Calculated properties

[r2SCAN] hexagonal Au6 Ca2 La1 (space group P6/mmm): orbital-resolved DOS at E_F for Ca 3d (eV⁻¹ per Ca atom) = 0.35, orbital-resolved DOS at E_F for La 5d (eV⁻¹ per La atom) = 1.22, orbital-resolved DOS at E_F for La 4f (eV⁻¹ per La atom) = 0.15, orbital-resolved DOS at E_F for Au 5d (eV⁻¹ per Au atom) = 0.055
[r2SCAN] orthorhombic B24 Mo10 U5 (space group Pmmn): magnetic moment per atom = 0.00 μ_B/atom